DFT results

cubic STO, Cu substituting for Sr by r²SCAN with HSE06 band edges (remark: The perfect crystal gains by a distortion that a defect or a carrier set off in another calculation, so it is probably unstable at 0 K, and these numbers are for the undistorted form) => number of unpaired electrons (q = +1) 0.00, number of unpaired electrons (q = 0) 1, number of unpaired electrons (q = -1) 0.00